Relaxed structures from a DFT study of an N vacancy near the interface of Si3N4 on the polar faces of Al0.25Ga0.75N

They can include metastable forms and reference structures, such as a clean host or a free molecule. Learned potentials proposed many of the starting structures, and made any amorphous part.

A periodic cell (Al20Ga55H21N145Si50, charge -1), relaxed in r2SCAN:
291
Lattice="11.4786 0 0 -0.4415 11.4701 0 -0.3003 -0.2072 23.7841" pbc="T T T"
H 7.217 10.351 0.019
N 10.198 1.195 0.471
N 0.042 6.622 0.544
N 9.179 4.404 0.674
N 6.987 1.986 0.787
N 3.831 2.717 0.833
N 0.748 3.513 0.837
N 6.085 5.027 0.754
N 2.12 8.903 0.838
N 10.557 9.681 0.816
N 4.312 11.084 0.786
N 3.096 5.809 0.941
N 8.297 7.373 0.907
N 5.236 8.046 0.902
N 1.634 0.419 0.954
N 7.459 10.429 0.999
Ga 8.745 2.495 1.226
Ga 10.134 7.856 1.321
Al 9.241 10.972 1.3
Ga 6.533 0.288 1.435
Ga 3.359 0.898 1.435
Al 0.395 1.677 1.353
Ga 5.685 3.196 1.395
Ga 2.574 4.1 1.448
Ga 10.952 4.87 1.394
Ga 7.832 5.572 1.429
Al 4.759 6.272 1.44
Ga 1.787 7.053 1.371
Al 0.832 10.191 1.409
Ga 6.981 8.638 1.531
Ga 3.896 9.336 1.492
N 8.775 2.533 3.246
N 9.21 10.95 3.223
N 0.343 1.77 3.269
N 10.952 4.861 3.307
N 10.087 7.854 3.284
N 0.845 10.088 3.321
N 6.513 0.224 3.378
N 3.479 0.972 3.383
N 5.648 3.34 3.356
N 2.563 4.074 3.4
N 7.809 5.561 3.357
N 4.81 6.345 3.367
N 1.724 7.128 3.367
N 6.93 8.627 3.442
N 3.882 9.335 3.418
Ga 1.67 0.461 3.912
Ga 10.078 1.258 3.93
Ga 6.983 2.034 3.931
Ga 9.188 4.304 3.946
Al 3.027 5.848 3.927
Ga 10.528 9.663 3.921
Ga 3.888 2.773 3.988
Ga 0.791 3.537 3.962
Al 6.072 5.076 3.973
Ga -0.045 6.626 3.988
Ga 8.315 7.357 3.969
Al 5.199 8.095 4.014
Al 2.122 8.871 3.995
Ga 7.437 10.447 3.965
Ga 4.328 11.159 4.035
N 1.671 0.491 5.883
N 10.067 1.258 5.88
N 6.961 1.986 5.904
N 3.871 2.783 5.931
N 0.754 3.583 5.915
N 9.23 4.333 5.898
N 6.08 5.074 5.86
N 2.975 5.878 5.855
N -0.05 6.591 5.938
N 8.307 7.386 5.906
N 5.163 8.157 5.895
N 2.141 8.881 5.894
N 10.507 9.677 5.871
N 7.39 10.479 5.917
N 4.344 11.154 5.984
Al 6.518 0.241 6.534
Ga 0.357 1.775 6.537
Ga 8.736 2.533 6.509
Ga 5.644 3.292 6.539
Ga 2.547 4.089 6.533
Al 10.96 4.84 6.524
Ga 7.847 5.587 6.502
Ga 4.747 6.351 6.536
Al 1.698 7.132 6.509
Ga 10.085 7.897 6.53
Ga 6.947 8.666 6.511
Al 3.864 9.394 6.537
Ga 0.805 10.174 6.541
Ga 9.18 10.945 6.527
Ga 3.432 0.993 6.561
N 6.497 0.253 8.441
N 10.965 4.846 8.419
N 7.79 5.59 8.436
N 1.696 7.155 8.399
N 3.88 9.37 8.425
N 3.399 1.042 8.518
N 0.376 1.76 8.494
N 8.723 2.549 8.452
N 5.602 3.325 8.498
N 2.586 4.061 8.495
N 4.792 6.358 8.496
N 10.066 7.938 8.466
N 6.903 8.655 8.455
N 0.801 10.24 8.498
N 9.165 10.957 8.469
Ga 9.175 4.361 9.032
Ga 8.277 7.393 9.032
Al 1.674 0.511 9.128
Ga 10.057 1.275 9.084
Ga 6.949 2.037 9.088
Al 3.866 2.799 9.11
Ga 0.811 3.569 9.13
Al 6.072 5.075 9.071
Ga 2.98 5.876 9.134
Ga -0.062 6.658 9.056
Al 5.174 8.136 9.066
Ga 7.389 10.438 9.075
Ga 4.268 11.162 9.092
Ga 2.104 8.929 9.165
Ga 10.513 9.728 9.159
N 8.294 7.411 10.941
N 5.151 8.141 10.949
N 1.631 0.571 11.002
N 10.032 1.336 11.023
N 3.873 2.813 11.008
N 9.176 4.365 10.952
N 6.092 5.039 10.964
N -0.036 6.716 10.981
N 7.372 10.446 11.039
N 4.232 11.085 11.045
N 7.011 2.017 11.076
N 0.79 3.57 11.123
N 2.914 5.929 11.087
N 2.088 8.941 11.12
N 10.457 9.791 11.127
Ga 6.43 0.215 11.542
Ga 10.953 4.938 11.543
Al 0.318 1.782 11.615
Al 8.772 2.626 11.557
Ga 5.634 3.267 11.64
Ga 7.829 5.647 11.613
Ga 4.745 6.328 11.609
Ga 10.054 7.955 11.614
Ga 6.931 8.623 11.59
Ga 3.399 1.01 11.686
Al 3.838 9.283 11.732
Ga 9.089 11.054 11.696
Ga 2.579 4.123 11.797
Al 1.637 7.218 11.763
Ga 0.76 10.305 11.927
H 0.194 1.582 13.187
H 3.62 1.071 13.261
N 8.964 2.954 13.356
N 6.065 0.005 13.477
N 10.822 5.243 13.478
N 8.078 5.757 13.527
N 5.037 6.139 13.486
N 9.934 7.841 13.503
N 6.927 8.315 13.477
H 4.909 10.736 13.54
N 1.333 7.41 13.627
N 3.947 8.728 13.594
N 5.605 3.141 13.748
N 2.987 4.285 13.666
N 9.031 -0.044 13.768
H 6.586 3.4 13.919
H 0.025 4.585 13.89
Si 9.181 4.565 13.951
Si 8.344 7.418 14.023
Si -0.234 6.921 14.148
Si 5.359 7.724 14.062
H 0.511 2.63 14.249
Si 4.584 4.691 14.225
H 9.342 10.89 14.258
Si 0.946 10.476 14.44
Si 8.918 1.702 14.505
Si 2.412 8.518 14.541
Si 7.013 11.151 14.54
Si 5.627 1.413 14.574
N 0.62 3.342 14.986
N 7.322 1.365 15.079
Si 2.234 3.85 15.126
N 1.644 0.626 15.162
N -0.591 10.425 15.407
N 10.213 1.73 15.638
N 9.26 4.224 15.605
N 3.42 2.635 15.678
N 8.461 7.819 15.733
N 4.725 0.418 15.809
N 5.668 7.656 15.774
N 6.632 10.156 15.823
Si 0.017 0.63 15.947
N -0.377 6.768 15.884
Si 10.694 3.356 16.011
N 4.718 4.785 15.956
Si 3.015 1.042 16.112
H 9.121 4.999 16.242
N 1.988 5.217 16.246
N 2.808 8.021 16.193
Si 7.039 8.542 16.317
Si 4.535 3.285 16.84
Si 9.831 7.58 16.756
Si 4.399 7.902 16.834
Si 5.31 10.818 16.833
H 6.492 2.089 16.987
Si 0.534 5.724 16.999
Si 3.476 5.369 17.072
Si -0.116 10.128 17.093
N 1.51 10.279 17.232
N -0.364 4.16 17.45
N 4.353 9.53 17.5
N 5.723 2.349 17.604
Si 2.597 9.178 17.621
N -0.198 0.258 17.681
N 2.526 1.365 17.73
H 6.847 6.014 17.701
N 10.421 8.893 17.746
N 9.434 6.409 17.944
N 3.501 3.962 18.047
N 4.134 6.633 18.006
N 7.126 8.728 18.028
N 6.902 0.103 18.057
H 2.119 0.539 18.155
H 8.754 2.109 18.508
N 0.663 6.692 18.464
Si 7.968 5.96 18.652
Si 7.42 10.325 18.747
Si 2.67 2.694 18.773
N 9.679 2.169 18.926
Si 10.097 3.849 18.883
Si 5.941 1.242 19.032
Si 10.411 0.636 19.137
N 8.382 4.388 19.195
Si 10.611 6.479 19.221
N 2.243 8.728 19.336
N 9.034 10.629 19.326
Si 10.186 9.267 19.436
Si 6.539 8.091 19.591
Si 4.313 6.234 19.713
N 5.013 -0.102 19.835
N 1.324 2.986 19.834
Si 1.655 7.195 19.846
N 3.846 2.253 19.94
N 10.954 4.934 19.928
N 5.461 4.86 20.034
N 7.54 6.826 20.109
N 2.604 5.784 20.174
N 9.943 7.754 20.151
N 4.947 7.879 20.181
N 6.682 9.722 20.187
N 6.429 2.44 20.251
Si 7.131 4.016 20.294
N 2.176 0.278 20.378
N 0.019 9.854 20.431
Si 1.149 4.607 20.477
Si 1.761 10.012 20.451
Si 4.913 3.326 20.604
Si 3.799 0.71 20.657
Si 4.815 9.697 20.686
Si 1.144 1.551 20.902
H -0.353 10.68 20.918
N 11.007 0.907 20.956
Si 8.742 7.357 21.31
N 0.727 7.325 21.445
H 0.197 8.196 21.378
N 3.179 9.863 21.578
Si 7.303 10.063 21.78
N 8.396 0.255 21.999
N 7.36 4.301 22.037
N 0.785 4.796 22.192
N 9.569 6.005 22.212
N 8.249 8.717 22.186
H 7.588 0.803 22.318
N 4.101 0.937 22.336
Si 9.833 1.233 22.322
N 4.509 3.627 22.256
N 5.574 10.134 22.286
N 1.673 2.261 22.399
N 10.114 3.011 22.369
H 5.477 6.128 22.38
Si -0.148 6.211 22.507
Si 8.969 4.387 22.68
Si 5.768 4.736 22.778
Si 4.083 10.823 22.819
Si 3.427 2.397 22.895
Si 0.375 3.319 22.894
H 1.898 8.679 23.6
H 10.201 9.448 23.575
H 7.946 7.338 23.679
H 4.963 7.902 23.665

A periodic cell (Al20Ga55H21N145Si50, charge +1), relaxed in r2SCAN:
291
Lattice="11.4786 0 0 -0.4415 11.4701 0 -0.3003 -0.2072 23.7841" pbc="T T T"
H 7.226 10.34 0.02
N 10.196 1.196 0.468
N 0.039 6.626 0.543
N 9.173 4.403 0.68
N 6.983 1.985 0.775
N 3.827 2.715 0.838
N 0.745 3.517 0.838
N 6.082 5.027 0.762
N 2.119 8.902 0.84
N 10.557 9.68 0.816
N 4.304 11.085 0.787
N 1.631 0.418 0.946
N 3.095 5.809 0.937
N 8.296 7.37 0.913
N 5.234 8.045 0.903
N 7.458 10.427 1
Ga 8.734 2.499 1.235
Ga 10.132 7.858 1.325
Al 9.24 10.968 1.302
Ga 6.532 0.288 1.43
Ga 3.353 0.897 1.441
Al 0.398 1.677 1.354
Ga 5.684 3.192 1.398
Ga 10.948 4.87 1.398
Ga 7.829 5.572 1.438
Al 4.756 6.273 1.444
Ga 1.788 7.053 1.372
Al 0.832 10.19 1.41
Ga 2.573 4.102 1.451
Ga 6.978 8.635 1.532
Ga 3.895 9.333 1.495
N 8.776 2.528 3.245
N 9.213 10.946 3.223
N 0.347 1.766 3.269
N 10.954 4.856 3.308
N 10.09 7.851 3.286
N 0.848 10.085 3.324
N 6.516 0.221 3.372
N 3.479 0.967 3.387
N 5.651 3.333 3.355
N 2.566 4.069 3.399
N 7.813 5.555 3.362
N 4.813 6.339 3.367
N 1.727 7.123 3.369
N 6.934 8.623 3.441
N 3.885 9.331 3.42
Ga 1.671 0.456 3.912
Ga 10.08 1.255 3.924
Ga 6.986 2.028 3.93
Ga 9.19 4.298 3.945
Al 3.033 5.84 3.921
Ga 10.531 9.659 3.917
Ga 3.892 2.77 3.983
Ga 0.795 3.534 3.956
Al 6.075 5.069 3.971
Ga -0.043 6.62 3.98
Ga 8.316 7.352 3.965
Al 5.205 8.087 4.008
Al 2.126 8.867 3.991
Ga 7.438 10.443 3.957
Ga 4.334 11.155 4.026
N 2.985 5.863 5.85
N 1.677 0.482 5.894
N 10.073 1.253 5.875
N 6.97 1.978 5.904
N 3.881 2.776 5.928
N 0.762 3.575 5.912
N 9.237 4.322 5.899
N 6.088 5.062 5.859
N -0.045 6.578 5.933
N 8.313 7.375 5.902
N 5.175 8.145 5.89
N 2.149 8.871 5.9
N 10.513 9.668 5.876
N 7.395 10.471 5.91
N 4.356 11.147 5.978
Al 6.529 0.234 6.527
Ga 3.45 0.987 6.541
Ga 0.357 1.773 6.521
Ga 8.742 2.524 6.507
Ga 5.654 3.282 6.534
Ga 2.556 4.075 6.523
Al 10.966 4.827 6.516
Ga 7.854 5.575 6.494
Ga 4.758 6.339 6.523
Al 1.705 7.109 6.483
Ga 10.089 7.88 6.508
Ga 6.959 8.659 6.499
Al 3.885 9.387 6.511
Ga 0.809 10.163 6.523
Ga 9.18 10.944 6.507
N 6.51 0.244 8.439
N 10.975 4.831 8.417
N 7.802 5.574 8.432
N 1.708 7.117 8.38
N 6.923 8.647 8.448
N 3.912 9.36 8.406
N 3.421 1.033 8.507
N 0.38 1.756 8.485
N 8.736 2.534 8.454
N 5.614 3.312 8.499
N 2.598 4.04 8.493
N 4.806 6.343 8.488
N 10.072 7.912 8.451
N 0.81 10.22 8.529
N 9.164 10.956 8.454
Ga 9.184 4.345 9.026
Ga -0.056 6.635 9.037
Ga 8.282 7.373 9.017
Al 5.203 8.117 9.043
Al 1.694 0.535 9.054
Ga 10.065 1.262 9.093
Ga 6.964 2.028 9.087
Al 3.885 2.788 9.104
Ga 0.822 3.56 9.122
Al 6.087 5.059 9.06
Ga 3.005 5.846 9.114
Ga 2.157 8.873 9.052
Ga 10.465 9.701 9.088
Ga 7.398 10.432 9.077
Ga 4.291 11.156 9.078
N 8.314 7.399 10.93
N 5.177 8.122 10.929
N 1.65 0.549 10.967
N 10.057 1.321 11.03
N 3.885 2.789 11.014
N 9.191 4.354 10.95
N 6.109 5.025 10.959
N -0.023 6.699 10.97
N 7.398 10.437 11.037
N 4.25 11.07 11.038
N 7.028 2.01 11.081
N 0.807 3.545 11.129
N 2.937 5.907 11.072
N 2.138 8.886 11.066
N 10.445 9.773 11.114
Ga 0.797 10.207 11.284
Ga 10.961 4.914 11.535
Ga 6.461 0.208 11.552
Al 0.322 1.764 11.62
Al 8.793 2.612 11.564
Ga 5.652 3.256 11.634
Ga 7.845 5.637 11.601
Ga 4.769 6.312 11.591
Ga 10.062 7.924 11.602
Ga 6.956 8.623 11.566
Ga 3.431 0.991 11.688
Al 1.652 7.159 11.726
Al 3.893 9.274 11.694
Ga 2.594 4.103 11.792
Ga 9.076 11.078 11.815
H 0.296 1.511 13.195
H 3.479 1.009 13.259
N 9.017 2.965 13.359
N 6.047 0.05 13.48
N 10.838 5.256 13.479
N 8.108 5.778 13.517
N 5.06 6.132 13.474
N 9.965 7.88 13.507
N 6.951 8.321 13.458
N 1.346 7.387 13.595
N 3.974 8.69 13.552
H 4.871 10.812 13.563
N 8.979 0.03 13.679
N 2.976 4.318 13.667
N 5.607 3.156 13.774
H 6.584 3.438 13.935
H 0.04 4.598 13.885
Si 9.19 4.572 13.95
Si 8.364 7.436 14.01
Si 5.41 7.707 14.041
Si -0.232 6.917 14.145
H 0.504 2.634 14.246
Si 4.581 4.703 14.229
Si 8.944 1.647 14.443
Si 2.503 8.362 14.458
Si 7.058 11.177 14.49
Si 5.712 1.447 14.59
H 10.095 10.122 14.934
N 0.614 3.327 15.001
N 7.357 1.388 15.118
Si 2.212 3.896 15.124
Si 1.215 10.34 15.186
N 1.67 0.602 15.325
N -0.604 10.466 15.49
N 9.252 4.256 15.606
N 10.201 1.739 15.669
N 3.409 2.723 15.695
N 8.48 7.872 15.722
N 4.734 0.479 15.804
N 5.706 7.667 15.756
N 6.625 10.189 15.791
N -0.382 6.801 15.89
Si 0.02 0.728 16.028
Si 10.668 3.379 16.012
N 4.708 4.851 15.963
Si 3.091 1.158 16.141
N 2.857 7.954 16.129
H 9.112 5.03 16.244
N 1.956 5.242 16.25
Si 7.048 8.591 16.301
Si 9.797 7.556 16.771
Si 4.443 7.903 16.811
Si 5.318 10.853 16.807
Si 4.552 3.361 16.855
N 1.365 9.98 16.916
H 6.495 2.137 16.994
Si 0.505 5.732 17.012
Si 3.445 5.411 17.072
Si -0.28 10.134 17.233
N 4.295 9.562 17.424
N -0.38 4.173 17.454
N 5.717 2.391 17.605
Si 2.589 9.094 17.579
H 6.826 6.019 17.696
N -0.137 0.272 17.77
N 2.576 1.358 17.759
N 10.296 8.893 17.805
N 9.409 6.399 17.955
N 4.109 6.676 18.007
N 7.093 8.762 18.017
N 6.874 0.126 18.051
N 3.488 4.002 18.054
H 2.109 0.583 18.203
H 8.768 2.106 18.447
N 0.624 6.728 18.459
Si 7.934 5.959 18.662
Si 2.683 2.723 18.789
Si 7.385 10.354 18.753
N 9.668 2.178 18.916
Si 10.076 3.862 18.89
Si 5.913 1.269 19.035
Si 10.385 0.666 19.231
N 8.367 4.395 19.205
Si 10.583 6.483 19.238
N 2.163 8.792 19.276
N 9.002 10.66 19.348
Si 10.11 9.271 19.518
Si 6.52 8.112 19.59
Si 4.302 6.251 19.72
N 4.989 -0.095 19.823
N 1.324 3.003 19.831
Si 1.619 7.224 19.839
N 3.854 2.264 19.941
N 10.945 4.942 19.927
N 5.445 4.874 20.033
N 7.512 6.841 20.106
N 2.583 5.824 20.157
N 9.914 7.744 20.182
N 4.919 7.907 20.166
N 6.662 9.741 20.189
N 6.419 2.449 20.258
Si 7.125 4.018 20.31
N 2.156 0.294 20.362
N -0.014 9.875 20.442
Si 1.139 4.624 20.482
Si 1.738 10.036 20.478
Si 4.908 3.343 20.621
Si 3.787 0.719 20.657
Si 4.798 9.715 20.687
Si 1.138 1.575 20.909
H -0.373 10.708 20.932
N 10.997 0.926 20.964
Si 8.706 7.349 21.334
N 0.712 7.345 21.436
H 0.169 8.207 21.388
N 3.152 9.866 21.57
Si 7.278 10.079 21.788
N 8.379 0.268 22.006
N 7.349 4.31 22.044
N 0.776 4.809 22.19
N 9.555 6.007 22.217
N 8.227 8.73 22.179
H 7.573 0.817 22.328
N 4.079 0.939 22.332
N 4.498 3.637 22.265
N 5.547 10.143 22.28
Si 9.811 1.244 22.364
N 1.666 2.275 22.398
N 10.107 3.019 22.371
H 5.467 6.132 22.386
Si -0.159 6.221 22.517
Si 8.958 4.389 22.693
Si 5.759 4.744 22.794
Si 4.063 10.828 22.828
Si 3.42 2.404 22.905
Si 0.367 3.331 22.9
H 1.897 8.676 23.603
H 10.206 9.449 23.575
H 7.939 7.326 23.686
H 4.959 7.896 23.666

A periodic cell (Al20Ga55H21N145Si50, charge -1), relaxed in r2SCAN:
291
Lattice="11.4786 0 0 -0.4415 11.4701 0 -0.3003 -0.2072 23.7841" pbc="T T T"
H 7.218 10.348 0.018
N 10.199 1.193 0.466
N 0.043 6.623 0.545
N 9.18 4.404 0.672
N 6.987 1.985 0.783
N 3.832 2.716 0.833
N 0.749 3.513 0.837
N 6.087 5.027 0.754
N 2.121 8.903 0.839
N 10.559 9.68 0.816
N 4.313 11.082 0.785
N 3.097 5.809 0.937
N 8.298 7.372 0.908
N 5.237 8.045 0.903
N 1.635 0.418 0.95
N 7.46 10.428 0.997
Ga 8.744 2.496 1.229
Ga 10.135 7.856 1.325
Al 9.242 10.971 1.301
Ga 6.535 0.288 1.436
Ga 3.359 0.896 1.438
Al 0.397 1.676 1.355
Ga 5.686 3.195 1.397
Ga 10.952 4.869 1.397
Ga 7.834 5.572 1.432
Al 4.76 6.272 1.443
Ga 1.789 7.053 1.374
Al 0.833 10.19 1.412
Ga 2.576 4.101 1.451
Ga 6.981 8.637 1.534
Ga 3.897 9.335 1.495
N 8.776 2.534 3.244
N 9.21 10.951 3.221
N 0.345 1.77 3.269
N 10.953 4.861 3.308
N 10.088 7.854 3.286
N 0.846 10.089 3.321
N 6.514 0.225 3.377
N 3.48 0.972 3.384
N 5.649 3.339 3.356
N 2.564 4.075 3.4
N 7.811 5.562 3.359
N 4.81 6.345 3.368
N 1.725 7.127 3.368
N 6.931 8.627 3.443
N 3.883 9.335 3.419
Ga 1.67 0.461 3.917
Ga 10.079 1.259 3.932
Ga 6.985 2.034 3.935
Al 3.028 5.848 3.932
Ga 10.529 9.664 3.924
Ga 3.889 2.774 3.991
Ga 0.792 3.538 3.964
Ga 9.188 4.304 3.95
Al 6.073 5.076 3.976
Ga -0.045 6.627 3.992
Ga 8.316 7.358 3.974
Al 5.2 8.095 4.018
Al 2.123 8.872 3.998
Ga 7.438 10.448 3.968
Ga 4.33 11.159 4.037
N 1.671 0.492 5.885
N 10.067 1.259 5.878
N 6.962 1.987 5.905
N 3.872 2.784 5.932
N 0.754 3.585 5.915
N 9.231 4.333 5.901
N 6.081 5.074 5.862
N 2.976 5.879 5.857
N -0.049 6.593 5.941
N 8.309 7.388 5.909
N 5.165 8.157 5.897
N 2.142 8.881 5.896
N 10.506 9.678 5.871
N 7.391 10.48 5.917
N 4.346 11.155 5.984
Al 6.52 0.241 6.539
Ga 0.354 1.777 6.539
Ga 8.737 2.532 6.516
Ga 5.646 3.292 6.544
Ga 2.548 4.089 6.537
Al 10.961 4.842 6.528
Ga 7.848 5.589 6.508
Ga 4.749 6.352 6.54
Al 1.698 7.133 6.513
Ga 10.086 7.901 6.537
Ga 6.949 8.669 6.518
Al 3.866 9.395 6.54
Ga 0.803 10.173 6.544
Ga 9.18 10.948 6.532
Ga 3.434 0.994 6.563
N 6.5 0.254 8.442
N 10.965 4.851 8.422
N 7.792 5.592 8.44
N 1.697 7.156 8.403
N 3.882 9.371 8.427
N 3.401 1.043 8.517
N 0.373 1.764 8.491
N 8.723 2.55 8.455
N 5.602 3.326 8.502
N 2.587 4.061 8.498
N 4.793 6.358 8.499
N 10.067 7.944 8.472
N 6.906 8.658 8.459
N 0.798 10.239 8.5
N 9.164 10.961 8.469
Ga 9.175 4.36 9.037
Ga 8.28 7.397 9.038
Al 1.671 0.514 9.115
Ga 10.055 1.272 9.103
Ga 6.951 2.036 9.097
Al 3.868 2.799 9.114
Ga 0.81 3.571 9.13
Al 6.074 5.075 9.076
Ga 2.982 5.876 9.136
Ga -0.063 6.663 9.061
Al 5.178 8.138 9.068
Ga 7.394 10.443 9.093
Ga 4.274 11.165 9.098
Ga 2.106 8.931 9.161
Ga 10.504 9.74 9.176
N 8.301 7.414 10.947
N 1.622 0.57 10.982
N 10.036 1.34 11.031
N 3.872 2.81 11.013
N 9.177 4.368 10.955
N 6.095 5.038 10.969
N -0.035 6.722 10.988
N 5.154 8.139 10.95
N 7.375 10.448 11.043
N 4.234 11.087 11.046
N 7.01 2.019 11.08
N 0.791 3.575 11.121
N 2.916 5.929 11.09
N 2.092 8.943 11.119
N 10.448 9.808 11.142
Ga 10.951 4.94 11.543
Ga 6.439 0.215 11.567
Al 0.315 1.784 11.606
Al 8.775 2.623 11.568
Ga 5.636 3.262 11.645
Ga 7.833 5.651 11.614
Ga 4.749 6.327 11.61
Ga 10.059 7.971 11.617
Ga 6.936 8.635 11.586
Ga 3.388 1.003 11.68
Al 3.848 9.287 11.727
Ga 2.579 4.12 11.796
Al 1.641 7.219 11.761
Ga 9.072 11.076 11.816
Ga 0.757 10.309 11.879
H 0.239 1.589 13.183
H 3.496 1.024 13.255
N 8.966 2.975 13.361
N 6.023 0.03 13.489
N 10.827 5.254 13.482
N 8.093 5.776 13.529
N 5.041 6.133 13.488
N 9.954 7.87 13.52
N 6.935 8.315 13.474
N 1.341 7.416 13.631
N 3.96 8.72 13.592
H 4.858 10.777 13.569
N 8.942 0.043 13.665
N 2.98 4.287 13.668
N 5.598 3.142 13.759
H 6.579 3.403 13.929
H 0.028 4.593 13.89
Si 9.179 4.572 13.959
Si 8.354 7.432 14.018
Si -0.225 6.918 14.149
Si 5.375 7.717 14.057
H 0.499 2.636 14.234
Si 4.581 4.686 14.224
Si 8.909 1.648 14.437
Si 1.021 10.485 14.369
Si 2.44 8.505 14.534
Si 7.039 11.17 14.493
Si 5.661 1.417 14.603
N 0.612 3.332 14.988
H 10.091 9.946 15.046
N 7.321 1.379 15.125
Si 2.224 3.848 15.125
N 1.616 0.58 15.212
N -0.537 10.386 15.396
N 10.192 1.725 15.623
N 9.259 4.247 15.614
N 3.395 2.628 15.684
N 8.485 7.858 15.73
N 4.715 0.421 15.823
N 5.689 7.649 15.771
N 6.635 10.169 15.796
Si -0.009 0.657 15.949
N -0.372 6.771 15.888
Si 10.676 3.352 16.002
N 4.708 4.779 15.956
Si 3.013 1.036 16.132
H 9.15 5.028 16.247
N 1.982 5.216 16.246
N 2.823 8.02 16.191
Si 7.045 8.567 16.303
Si 4.523 3.28 16.838
Si 9.834 7.568 16.762
Si 4.42 7.894 16.829
Si 5.324 10.82 16.815
H 6.482 2.092 16.979
Si 0.531 5.715 17.002
Si 3.472 5.368 17.07
Si -0.062 10.131 17.171
N 1.551 10.284 17.237
N -0.369 4.152 17.447
N 4.375 9.522 17.498
N 5.716 2.349 17.604
Si 2.63 9.168 17.625
N -0.2 0.246 17.667
N 2.512 1.371 17.741
H 6.848 6.013 17.696
N 10.429 8.9 17.741
N 9.433 6.409 17.949
N 3.495 3.965 18.05
N 4.135 6.631 18.003
N 7.135 8.734 18.02
N 6.906 0.104 18.053
H 2.133 0.547 18.191
H 8.796 2.094 18.401
N 0.659 6.69 18.466
Si 7.964 5.955 18.652
Si 7.418 10.327 18.743
Si 2.666 2.703 18.779
N 9.676 2.16 18.908
Si 10.096 3.844 18.88
Si 5.945 1.241 19.024
Si 10.406 0.635 19.148
N 8.382 4.384 19.194
Si 10.61 6.472 19.227
N 2.247 8.726 19.334
N 9.035 10.627 19.323
Si 10.176 9.263 19.441
Si 6.541 8.094 19.583
Si 4.317 6.232 19.711
N 5.01 -0.1 19.83
N 1.317 2.988 19.836
Si 1.656 7.193 19.846
N 3.836 2.258 19.948
N 10.951 4.928 19.928
N 5.462 4.858 20.032
N 7.54 6.827 20.105
N 6.425 2.436 20.249
N 2.604 5.784 20.174
N 9.941 7.751 20.151
N 4.949 7.88 20.175
N 6.683 9.723 20.184
Si 7.132 4.009 20.293
N 2.176 0.276 20.38
N 0.021 9.857 20.413
Si 1.147 4.606 20.48
Si 1.767 10.01 20.453
Si 4.912 3.326 20.605
Si 3.801 0.712 20.657
Si 4.817 9.698 20.683
N 11.006 0.91 20.945
Si 1.146 1.553 20.903
H -0.35 10.682 20.904
Si 8.738 7.354 21.31
N 0.725 7.325 21.443
H 0.192 8.193 21.375
N 3.18 9.859 21.577
Si 7.301 10.063 21.778
N 8.396 0.255 21.994
N 7.361 4.297 22.034
N 0.783 4.796 22.193
N 9.569 6.004 22.21
N 8.25 8.718 22.181
H 7.588 0.804 22.312
N 4.101 0.935 22.335
Si 9.83 1.232 22.327
N 4.511 3.626 22.257
N 5.574 10.134 22.282
N 1.672 2.26 22.399
N 10.116 3.01 22.366
H 5.481 6.125 22.378
Si -0.148 6.212 22.512
Si 8.969 4.385 22.68
Si 5.77 4.734 22.78
Si 4.084 10.822 22.82
Si 3.429 2.396 22.896
Si 0.375 3.318 22.896
H 1.9 8.678 23.602
H 10.204 9.446 23.576
H 7.947 7.335 23.68
H 4.963 7.9 23.666
